harmonic transition-state theory on RPBE//rev-vdW-DF2 predicts that the reaction SiH3CH3* → CH3* + SiH3* on Si-terminated CoSi2(111) precovered with 2.7 Me-amd per nm² (1.49 nm² cell, Me-amd: N,N'-dimethylacetamidinate) (remark: the layer rearranges into a lower form than its reference; the layer has a lower arrangement that the search missed; counts from the reactant's rearranged layer; the top may be too high, as its layer is in a higher form than the reactant's; the barrier may be too low, as DFT didn't follow the whole path; the reactant is unbound in this method, so this means little) has a 200 °C forward rate constant, log10(k/s⁻¹) of -11.2, a 300 °C forward rate constant, log10(k/s⁻¹) of -7.0 and a 400 °C forward rate constant, log10(k/s⁻¹) of -4.0.

harmonic transition-state theory on r2SCAN+rVV10//rev-vdW-DF2 gives the reaction Ir(MeCp)(cod)* → Ir(MeCp)* + cod* on Ir(111) precovered with 5.0 O per nm² (1.61 nm² cell, cod: 1,5-cyclooctadiene) (remark: the same calculation in rev-vdW-DF2 missed its lab check on clean surfaces' barriers; the barrier may be too high, as the path starts above the reactants' lowest state; DFT didn't follow the whole path; may be too fast, as any rise to the separated fragments isn't counted) a 200 °C forward rate constant, log10(k/s⁻¹) of -7.6, a 300 °C forward rate constant, log10(k/s⁻¹) of -3.9, a 400 °C forward rate constant, log10(k/s⁻¹) of -1.3 and a log10(reaction probability per collision from the gas) at 300 °C, site blocking by the layer ignored of -6.2.

harmonic transition-state theory on r2SCAN+rVV10//rev-vdW-DF2 predicts that CHCCHCHCC* → CCHCHCC* + CH* on D0₂₃ ZrAl3(110) (Al-terminated) (remark: the same calculation in rev-vdW-DF2 missed its lab check on barriers) has a 200 °C forward rate constant, log10(k/s⁻¹) of 1.8, a 300 °C forward rate constant, log10(k/s⁻¹) of 3.8, a 400 °C forward rate constant, log10(k/s⁻¹) of 5.3 and a log10 of the reverse reaction rate per site in s⁻¹ at unit coverages and 300 °C of 1.4.

harmonic transition-state theory on optB88-vdW//rev-vdW-DF2 gives the reaction Pt(CH3)2(CO)2* + O* → Pt(CH2)(CH3)(CO)2* + OH* on Pt(111) (remark: the same calculation in rev-vdW-DF2 missed its lab check on barriers) a log10 of the forward rate constant in s⁻¹ at 200 °C, per site at unit coverages of -2.6, a log10 of the forward rate constant in s⁻¹ at 300 °C, per site at unit coverages of 0.0 and a log10 of the forward rate constant in s⁻¹ at 400 °C, per site at unit coverages of 1.9.

harmonic transition-state theory on RPBE//rev-vdW-DF2 gives CHC(C)O* → CCO* + CH* on Al/Ru-terminated RuAl(110) a 200 °C forward rate constant, log10(k/s⁻¹) of 11.8, a 300 °C forward rate constant, log10(k/s⁻¹) of 12.0, a 400 °C forward rate constant, log10(k/s⁻¹) of 12.2 and a log10 of the reverse reaction rate per site in s⁻¹ at unit coverages and 300 °C of 3.1.

harmonic transition-state theory on r2SCAN+rVV10//rev-vdW-DF2 gives the reaction Ru(acac)3* + O* → Ru(acac)2* + CH3C(O)2CHC(CH3)O* on Ru(10-15) precovered with 5.9 O per nm² (1.69 nm² cell, acac: acetylacetonate) (remark: the same calculation in rev-vdW-DF2 missed its lab check on clean surfaces' barriers; the layer rearranges into a higher form than its reference, and a lower one may exist; the search may have missed a lower arrangement of the layer; the barrier may be too low, as DFT didn't follow the whole path; DFT didn't follow the whole path; may be too fast, as any rise to the separated fragments isn't counted) a log10 of the forward rate constant in s⁻¹ at 200 °C, per site at unit coverages of -8.0, a log10 of the forward rate constant in s⁻¹ at 300 °C, per site at unit coverages of -4.5 and a log10 of the forward rate constant in s⁻¹ at 400 °C, per site at unit coverages of -2.0.

harmonic transition-state theory on r2SCAN+rVV10//rev-vdW-DF2 gives the reaction Rh(C2H4)2(acac)* → Rh(C2H4)2* + acac* on Rh(111) precovered with 1.3 acac per nm² (1.57 nm² cell, acac: acetylacetonate) (remark: the same calculation in rev-vdW-DF2 missed its lab check on clean surfaces' barriers; the slab's lower magnetic state isn't used; may be too fast, as any rise to the separated fragments isn't counted) a 200 °C forward rate constant, log10(k/s⁻¹) of 6.0, a 300 °C forward rate constant, log10(k/s⁻¹) of 7.3 and a 400 °C forward rate constant, log10(k/s⁻¹) of 8.2.

harmonic transition-state theory on rev-vdW-DF2 gives the reaction HfCp(NH)* → Hf(Cp)* + NH* on Hf/N-terminated HfN(100) (remark: this method missed its lab check on barriers) a 200 °C forward rate constant, log10(k/s⁻¹) of -12.8, a 300 °C forward rate constant, log10(k/s⁻¹) of -8.3, a 400 °C forward rate constant, log10(k/s⁻¹) of -5.2 and a log10 of the reverse reaction rate per site in s⁻¹ at unit coverages and 300 °C of 9.6.

harmonic transition-state theory on RPBE//rev-vdW-DF2 gives the loss of one H atom from adsorbed HCOOH to the Mo(110) surface, leaving HCOO* and H*, at a CH2CHCHCH2 precoverage of 1.8 per nm² (cell cross-section 1.12 nm^2) (remark: the layer has a lower arrangement that the search missed) a 200 °C forward rate constant, log10(k/s⁻¹) of 9.0, a 300 °C forward rate constant, log10(k/s⁻¹) of 9.7, a 400 °C forward rate constant, log10(k/s⁻¹) of 10.2 and a log10 of the reverse reaction rate per site in s⁻¹ at unit coverages and 300 °C of -2.3.

harmonic transition-state theory on optB88-vdW//rev-vdW-DF2 predicts that the elementary step AlH(CH3)2* → AlH(CH3)* + CH3* on IrAl(110) (Al/Ir termination) precovered with 2.9 PF3 per nm² (cell cross-section 1.02 nm^2) (remark: the same calculation in rev-vdW-DF2 missed its lab check on clean surfaces' barriers; a bond is so stretched that an adsorbate may be little more than its pieces; the layer rearranges into a higher form than its reference, and a lower one may exist) has a 200 °C forward rate constant, log10(k/s⁻¹) of 8.0, a 300 °C forward rate constant, log10(k/s⁻¹) of 8.9, a 400 °C forward rate constant, log10(k/s⁻¹) of 9.5 and a log10 of the reverse reaction rate per site in s⁻¹ at unit coverages and 300 °C of 5.6.

harmonic transition-state theory on r2SCAN+rVV10//rev-vdW-DF2 gives the reaction SiH3CH3* → CH3* + SiH3* on Ni-terminated δ-Ni2Si(100) (axes b < a < c) precovered with 5.7 CO per nm² (cell cross-section 1.05 nm^2) (remark: the same calculation in rev-vdW-DF2 missed its lab check on clean surfaces' barriers; the layer rearranges into a higher form than its reference, and a lower one may exist; only an estimate, as no saddle converged) a 200 °C forward rate constant, log10(k/s⁻¹) of -7.4, a 300 °C forward rate constant, log10(k/s⁻¹) of -4.0, a 400 °C forward rate constant, log10(k/s⁻¹) of -1.6, a log10 of the reverse reaction rate per site in s⁻¹ at unit coverages and 300 °C of -1.1 and a log10(reaction probability per collision from the gas) at 300 °C, site blocking by the layer ignored of -6.7.

harmonic transition-state theory on r2SCAN+rVV10//rev-vdW-DF2 predicts that the reaction Cu(hfac)(cod)* → Cu(cod)* + hfac* on Al-terminated θ-CuAl2(001) precovered with 3.8 CH3 per nm² (1.83 nm² cell, cod: 1,5-cyclooctadiene, hfac: hexafluoroacetylacetonate) (remark: the same calculation in rev-vdW-DF2 missed its lab check on clean surfaces' barriers; the surface itself rearranges; a bond is so stretched that an adsorbate may be little more than its pieces; an adsorbed state may be short-lived; it may split as it lands; the search may have missed a lower arrangement of the layer; may be too fast, as any rise to the separated fragments isn't counted) has a 200 °C forward rate constant, log10(k/s⁻¹) of 5.9, a 300 °C forward rate constant, log10(k/s⁻¹) of 7.1 and a 400 °C forward rate constant, log10(k/s⁻¹) of 8.0.

harmonic transition-state theory on rev-vdW-DF2 gives the splitting of surface-bound Ta(NH2)I5 into surface-bound TaI5 and NH2 on the nitrogen-terminated (10-11) face of the epsilon phase of TaN (remark: this method missed its lab check on barriers; the path may rise further; only an estimate, as no saddle converged; a reactant or product has no intact minimum) a 200 °C forward rate constant, log10(k/s⁻¹) of 9.7, a 300 °C forward rate constant, log10(k/s⁻¹) of 10.1 and a 400 °C forward rate constant, log10(k/s⁻¹) of 10.5.

harmonic transition-state theory on r2SCAN+rVV10//rev-vdW-DF2 predicts that SiH2I2* → SiH2I* + I* on Si-terminated C54-TiSi2(111) with 15.4 F/nm² preadsorbed (cell cross-section 1.36 nm^2) (remark: the same calculation in rev-vdW-DF2 missed its lab check on clean surfaces' barriers; the surface itself rearranges; the layer rearranges into a lower form than its reference; the layer has a lower arrangement that the search missed; counts from the reactant's rearranged layer; the top may be too high, as its layer is in a higher form than the reactant's; may include a further rebuilding of the surface) has a 200 °C forward rate constant, log10(k/s⁻¹) of -16.3, a 300 °C forward rate constant, log10(k/s⁻¹) of -11.4 and a 400 °C forward rate constant, log10(k/s⁻¹) of -7.9.

harmonic transition-state theory on RPBE//rev-vdW-DF2 gives the elementary step CH3CH2CHC* → CH3CHCHC* + H* on the Al/Cu-terminated η2-CuAl(001) surface, with cell axes ordered b < c < a a 200 °C forward rate constant, log10(k/s⁻¹) of 1.2, a 300 °C forward rate constant, log10(k/s⁻¹) of 3.2, a 400 °C forward rate constant, log10(k/s⁻¹) of 4.6 and a log10 of the reverse reaction rate per site in s⁻¹ at unit coverages and 300 °C of 4.1.

harmonic transition-state theory on rev-vdW-DF2 predicts that the reaction NiI* → Ni* + I* on Ni/Si-terminated NiSi(010) (axes b < a < c) (remark: this method missed its lab check on barriers) has a 200 °C forward rate constant, log10(k/s⁻¹) of 9.3, a 300 °C forward rate constant, log10(k/s⁻¹) of 9.8, a 400 °C forward rate constant, log10(k/s⁻¹) of 10.2 and a log10 of the reverse reaction rate per site in s⁻¹ at unit coverages and 300 °C of 11.1.

harmonic transition-state theory on rev-vdW-DF2 predicts that Ni(tmeda)Cl2* + Al(CH3)2Cl* → Ni(tmeda)Cl* + Al(CH3)2Cl2* on Ni2Al3(10-11) (Al-terminated) (tmeda: tetramethylethylenediamine) (remark: this method missed its lab check on barriers; only an estimate, as no saddle converged; further bonds break past the saddle) has a log10 of the forward rate constant in s⁻¹ at 200 °C, per site at unit coverages of 8.4, a log10 of the forward rate constant in s⁻¹ at 300 °C, per site at unit coverages of 9.1, a log10 of the forward rate constant in s⁻¹ at 400 °C, per site at unit coverages of 9.6 and a log10 of the reverse reaction rate per site in s⁻¹ at unit coverages and 300 °C of 5.8.

harmonic transition-state theory on optB88-vdW//rev-vdW-DF2 predicts that the reaction AlCpCl* → AlCl* + (Cp)* on Al-terminated NiAl(100) (remark: the same calculation in rev-vdW-DF2 missed its lab check on barriers; an adsorbate's ring lies on the surface, and has nearly left its metal) has a 200 °C forward rate constant, log10(k/s⁻¹) of 3.0, a 300 °C forward rate constant, log10(k/s⁻¹) of 4.9 and a 400 °C forward rate constant, log10(k/s⁻¹) of 6.3.

harmonic transition-state theory on optB88-vdW//rev-vdW-DF2 gives H transfer from adsorbed CH2OH to the Mo/Si-terminated tetragonal MoSi2(110) surface to give CHOH* and H* (remark: the same calculation in rev-vdW-DF2 missed its lab check on barriers) a 200 °C forward rate constant, log10(k/s⁻¹) of 6.0, a 300 °C forward rate constant, log10(k/s⁻¹) of 7.4, a 400 °C forward rate constant, log10(k/s⁻¹) of 8.4 and a log10 of the reverse reaction rate per site in s⁻¹ at unit coverages and 300 °C of 8.1.

harmonic transition-state theory on RPBE//rev-vdW-DF2 gives the surface reaction SiBrCl3(a) → SiCl3(a) + Br(a) on the Si termination of HfSi(210) (unit cell axes b < c < a) (remark: the path may rise further; only an estimate, as no saddle converged; the reactant is unbound in this method, so this means little) a 200 °C forward rate constant, log10(k/s⁻¹) of 7.5, a 300 °C forward rate constant, log10(k/s⁻¹) of 8.4 and a 400 °C forward rate constant, log10(k/s⁻¹) of 9.0.

harmonic transition-state theory on rev-vdW-DF2 predicts that H transfer to the surface (SiH3CH3* → SiH2CH3* + H*) on the Si-terminated Mo3Si(110) slab with a preadsorbed C layer of 11.1 atoms nm⁻² (cell cross-section 1.35 nm^2) (remark: this method missed its lab check on clean surfaces' barriers; the surface itself rearranges; the layer rearranges into a lower form than its reference; an adsorbed state may be short-lived; it may split as it lands; the layer has a lower arrangement that the search missed; counts from the reactant's rearranged layer; may include a further rebuilding of the surface) has a 200 °C forward rate constant, log10(k/s⁻¹) of 7.0, a 300 °C forward rate constant, log10(k/s⁻¹) of 7.8 and a 400 °C forward rate constant, log10(k/s⁻¹) of 8.4.

harmonic transition-state theory on optB88-vdW//rev-vdW-DF2 gives the reaction CoCp2* → Co(Cp)* + (Cp)* on Co/Si-terminated CoSi(100) (remark: the same calculation in rev-vdW-DF2 missed its lab check on barriers; the path may rise further; only an estimate, as no saddle converged) a 200 °C forward rate constant, log10(k/s⁻¹) of 0.8, a 300 °C forward rate constant, log10(k/s⁻¹) of 2.9, a 400 °C forward rate constant, log10(k/s⁻¹) of 4.4, a log10 of the reverse reaction rate per site in s⁻¹ at unit coverages and 300 °C of -12.9 and a log10 of the reactive uptake coefficient per gas-surface collision at T = 300 °C of -3.6.